Computed values

CsTmZnTe₃ (Cmcm) | revPBE | formation energy: -1.11 eV/atom